DFT results

Compound; Symmetry; Functional; Result; experiment
MgZrN2; R-3m, rhombohedral; HSE; theoretical direct gap Eg^dir 3.17 eV; -
SrNiO2; Cmcm; r2SCAN+U; theoretical direct gap Eg^dir 1.64 eV; -
NaRu(OH)6; R-3, rhombohedral; HSE; theoretical direct gap Eg^dir 2.50 eV; -
BiTa3O9; P21/m, monoclinic; HSE; "theoretical direct gap Eg^dir 4.27 eV; crystallographic density Dx 8.82 g/cm³; energy above the convex hull of competing phases 12 meV per atom"; -
NiTiMoO6; P21/c, monoclinic; r2SCAN+U; theoretical direct gap Eg^dir 2.60 eV; -
Cu2FeRh3O7; P-1, triclinic; r2SCAN+U; theoretical direct gap Eg^dir 1.42 eV; -
Na2CoAlO4; P2/m; HSE; theoretical direct gap Eg^dir 4.26 eV; -
Na2CdZnBr4; I-42m; HSE; "theoretical direct gap Eg^dir 3.07 eV; theoretical band gap in the presence of spin-orbit coupling 2.73 eV"; -
FeInReO6; P-421m, tetragonal; HSE; theoretical direct gap Eg^dir 1.71 eV; -
G-La2Si2O7; P21/c, monoclinic; HSE; "theoretical direct gap Eg^dir 7.01 eV; crystallographic density Dx 4.67 g/cm³; energy above the convex hull of competing phases -42 meV per atom"; density 4.61 g/cm³ (type G (pseudo-orthorhombic, P21/n), powder, 293 K, pycnometer)
LiGa2SbSe2; I-4m2; HSE; theoretical direct gap Eg^dir 0.91 eV; -
NiCoScF7; P21/c, monoclinic; r2SCAN+U; theoretical direct gap Eg^dir 3.98 eV; -
H2Si2CO3; R3m; HSE; theoretical direct gap Eg^dir 7.02 eV; -
C3N; C2/m; HSE; theoretical direct gap Eg^dir 2.15 eV; -
Ba2NiAlN3; Pca21, orthorhombic; r2SCAN+rVV10; theoretical direct gap Eg^dir 0.93 eV; -
HfSbSiSe6; P-1, triclinic; r2SCAN+rVV10; theoretical direct gap Eg^dir 1.06 eV; -
Mg2Cr3MoTe8; R-3m; HSE; theoretical direct gap Eg^dir 1.23 eV; -
MnCN2; R-3m, rhombohedral; HSE; theoretical direct gap Eg^dir 3.83 eV; -
MgBeH4; Cmcm, orthorhombic; r2SCANh; "theoretical direct gap Eg^dir 4.75 eV; crystallographic density Dx 1.17 g/cm³; energy above the convex hull of competing phases 13 meV per atom"; -
Ni18O17(OH)2; R-3m, rhombohedral; r2SCAN+U+rVV10; theoretical direct gap Eg^dir 3.54 eV; -
GaO; Pnnm, orthorhombic; r2SCAN+rVV10; theoretical direct gap Eg^dir 2.16 eV; -
La2MoO5; P4/m, tetragonal; HSE; theoretical direct gap Eg^dir 1.66 eV; -
VAs2O4; P42/mbc, tetragonal; HSE; theoretical direct gap Eg^dir 1.90 eV; -
MnZrSe3; R-3, rhombohedral; r2SCAN+rVV10; theoretical direct gap Eg^dir 1.10 eV; -